* cubic Ni₅CuS₈ (No. 216): DFT (r2SCAN) unscreened intraband plasma energy 2.34 eV, lowest bulk plasmon energy 21.54 eV, LSPR quality factor −ε′/ε″ (λ = 633 nm) 0.16, αs (opaque sample) 47 %, T_lum (film thickness 10 nm) 30 %, mean ε2 over 800–2500 nm (interband only, no Drude term) 27